First-principles data

When Fe<sub>3</sub>Pt<sub>3</sub>PdNi<sub>5</sub> (#6) (+1.5% strain along [100], no Poisson relaxation) is calculated with PET-OMat-S (machine-learned potential), the energy relative to the unstrained cell is 2.635 meV/atom and the uniaxial stress, positive in tension is 4.310 GPa.
We ran MACE-MPA-0 (machine-learned potential) on Ti<sub>6</sub>CN<sub>5</sub> (#12) (-1% (100) biaxial strain) and found that its energy relative to the unstrained cell is 3.373 meV/atom and its mean in-plane stress, positive in tension is -5.706 GPa.
When Ta<sub>3</sub>WMo<sub>3</sub> (#160) ((0001)-plane biaxial strain: -2.25%, cell clamped out of plane) is calculated with EAM (force field), the energy relative to the unstrained cell is 29.83 meV/atom and the mean in-plane stress, positive in tension is -13.46 GPa.
We ran GGA-PBEsol on ordered Ga<sub>0.5</sub>Al<sub>0.5</sub>P<sub>0.5</sub>As<sub>0.5</sub> (#160) ((11-20)-plane biaxial strain: +1%, cell clamped out of plane) and found that its energy relative to the unstrained cell is 2.389 meV/atom and its mean in-plane stress, positive in tension is 1.839 GPa.
When Ge<sub>13</sub>Si (#160) (+1.5% (10-10) biaxial strain) is calculated with SevenNet-l3i5 (machine-learned potential), the energy relative to the unstrained cell is 3.485 meV/atom and the mean in-plane stress, positive in tension is 1.551 GPa.
When rock-salt TiN (Fm-3m) (-3% uniaxial strain along [001]) is calculated with PET-OMat-S (machine-learned potential), the energy relative to the unstrained cell is 14.36 meV/atom and the uniaxial stress, positive in tension is -16.87 GPa.
When zinc blende indium antimonide (#216) (+2% strain along [001], no Poisson relaxation) is calculated with PET-OMat-S (machine-learned potential), the energy relative to the unstrained cell is 2.175 meV/atom and the uniaxial stress, positive in tension is 0.918 GPa.
We ran SevenNet-l3i5 (machine-learned potential) on Ti2CSi (R-3m) (-0.8% biaxial strain in the (0001) plane) and found that its energy relative to the unstrained cell is 1.471 meV/atom and its mean in-plane stress, positive in tension is -2.307 GPa.
We ran r²SCAN on rock salt lanthanum arsenide (#225) ((001)-plane biaxial strain: -3.6%, cell clamped out of plane) and found that its energy relative to the unstrained cell is 51.11 meV/atom and its mean in-plane stress, positive in tension is -8.336 GPa.
We ran PBE+D3(BJ) on ordered W<sub>0.5</sub>Mo<sub>0.5</sub>O<sub>2</sub> (#187) (+0.5% [1-100] uniaxial strain) and found that its energy relative to the unstrained cell is 0.352 meV/atom and its uniaxial stress, positive in tension is 2.202 GPa.
We ran PET-OMat-S (machine-learned potential) on FeCo<sub>3</sub> (#123) (+1% (100) biaxial strain) and found that its energy relative to the unstrained cell is 2.299 meV/atom and its mean in-plane stress, positive in tension is 3.288 GPa.
When BeGa<sub>2</sub>O<sub>4</sub> (#11) (+1.2% (001) biaxial strain) is calculated with GGA-PBE, the energy relative to the unstrained cell is 2.163 meV/atom and the mean in-plane stress, positive in tension is 2.458 GPa.
When cesium peroxide (CsO) (#71) ((100)-plane biaxial strain: +2%, cell clamped out of plane) is calculated with PET-MAD-S 1.6 (machine-learned potential), the energy relative to the unstrained cell is 3.489 meV/atom and the mean in-plane stress, positive in tension is 0.936 GPa.
When B3 aluminum antimonide ((001)-plane biaxial strain: +3%, cell clamped out of plane) is calculated with PET-MAD-S 1.6 (machine-learned potential), the energy relative to the unstrained cell is 18.20 meV/atom and the mean in-plane stress, positive in tension is 3.105 GPa.
When monoclinic dicopper tin trisulfide (+2.4% (001) biaxial strain) is calculated with r²SCAN, the energy relative to the unstrained cell is 9.382 meV/atom and the mean in-plane stress, positive in tension is 3.185 GPa.
When ordered PdNiGe<sub>0.5</sub>Si<sub>1.5</sub> (#6) (-1% (001) biaxial strain) is calculated with SevenNet-l3i5 (machine-learned potential), the energy relative to the unstrained cell is 1.188 meV/atom and the mean in-plane stress, positive in tension is -1.348 GPa.
When ordered SrZr<sub>0.5</sub>Ti<sub>0.5</sub>O<sub>3</sub> (#87) ((001)-plane biaxial strain: +1.5%, cell clamped out of plane) is calculated with MACE-MPA-0 (machine-learned potential), the energy relative to the unstrained cell is 6.221 meV/atom and the mean in-plane stress, positive in tension is 4.822 GPa.
When hawleyite (cadmium sulfide) (+2% [111] uniaxial strain) is calculated with SevenNet-l3i5 (machine-learned potential), the energy relative to the unstrained cell is 1.977 meV/atom and the uniaxial stress, positive in tension is 1.243 GPa.
We ran optB88-vdW on ZrSn<sub>3</sub>S<sub>8</sub> (#12) (-0.5% [010] uniaxial strain) and found that its energy relative to the unstrained cell is 0.209 meV/atom and its uniaxial stress, positive in tension is -0.580 GPa.
We ran PET-MAD-S 1.6+D3(BJ) (machine-learned potential) on ordered Cd<sub>0.25</sub>Zn<sub>0.75</sub>S (#156) (+1.5% (10-10) biaxial strain) and found that its energy relative to the unstrained cell is 3.560 meV/atom and its mean in-plane stress, positive in tension is 1.815 GPa.
When ordered In<sub>0.75</sub>Ga<sub>0.25</sub>As<sub>0.5</sub>Sb<sub>0.5</sub> (#8) (+2.4% (010) biaxial strain) is calculated with WC, the energy relative to the unstrained cell is 9.748 meV/atom and the mean in-plane stress, positive in tension is 2.336 GPa.
We ran GGA-PBEsol on Pb<sub>3</sub>ZrTi<sub>2</sub>O<sub>9</sub> (#6) (+1.5% (001) biaxial strain) and found that its energy relative to the unstrained cell is 3.240 meV/atom and its mean in-plane stress, positive in tension is 2.917 GPa.
When BaAlSiH (#156) (+3% (10-10) biaxial strain) is calculated with GGA-PBE, the energy relative to the unstrained cell is 10.60 meV/atom and the mean in-plane stress, positive in tension is 2.685 GPa.
When γ-gallium selenide (-1% (0001) biaxial strain) is calculated with PBE+D3(BJ), the energy relative to the unstrained cell is 1.956 meV/atom and the mean in-plane stress, positive in tension is -1.155 GPa.
When ordered Cd<sub>0.25</sub>Zn<sub>0.75</sub>O (#160) (+1.5% (0001) biaxial strain) is calculated with GGA-PBEsol, the energy relative to the unstrained cell is 3.418 meV/atom and the mean in-plane stress, positive in tension is 2.907 GPa.
When Ta5P6 (P63/mcm) (+1.5% biaxial strain in the (10-10) plane) is calculated with MACE-MPA-0 (machine-learned potential), the energy relative to the unstrained cell is 5.036 meV/atom and the mean in-plane stress, positive in tension is 3.226 GPa.
We ran LDA on ordered Ta<sub>1.5</sub>Nb<sub>0.5</sub>O<sub>5</sub> (#6) ((001)-plane biaxial strain: +3.6%, cell clamped out of plane) and found that its energy relative to the unstrained cell is 6.845 meV/atom and its mean in-plane stress, positive in tension is 1.568 GPa.
We ran GFN1-xTB (tight binding) on Co3NiSi8 (Pm-3m) (-1.5% biaxial strain in the (110) plane) and found that its energy relative to the unstrained cell is 3.984 meV/atom and its mean in-plane stress, positive in tension is -3.312 GPa.
We ran GGA-PBEsol on CoPt<sub>3</sub>Cu<sub>2</sub> (#156) ((11-20)-plane biaxial strain: -4.5%, cell clamped out of plane) (remark: doubtful) and found that its energy relative to the unstrained cell is 105.7 meV/atom.
When ordered Zr<sub>0.5</sub>Ti<sub>0.5</sub>Si<sub>0.5</sub>Ge<sub>0.5</sub> (#6) (+1.6% strain along [010], no Poisson relaxation) is calculated with SevenNet-l3i5 (machine-learned potential), the energy relative to the unstrained cell is 2.569 meV/atom and the uniaxial stress, positive in tension is 2.934 GPa.
We ran MACE-MPA-0 (machine-learned potential) on ordered Mg<sub>0.25</sub>Zn<sub>0.75</sub>O (#115) (+3% [110] uniaxial strain) and found that its energy relative to the unstrained cell is 2.319 meV/atom and its uniaxial stress, positive in tension is 2.074 GPa.
When WMo<sub>2</sub>N<sub>3</sub> (#187) (-3% strain along [0001], no Poisson relaxation) is calculated with GGA-PBEsol (remark: doubtful), the energy relative to the unstrained cell is 25.18 meV/atom.